First-principles data

[r2SCAN] cubic OsAl (Pm-3m), Ar_i diffusion, Ar adjacent to 3 Os and 2 Al at the highest saddle of the three-dimensional diffusion path, with host Os shifted out of lattice positions: closest Ar-Os contact = 2.13 Å, closest Ar-Al contact = 2.18 Å, Ar offset from the closest perfect-lattice Os position (a vacancy) = 1.37 Å, site-to-site distance d for the Ar jump = 1.59 Å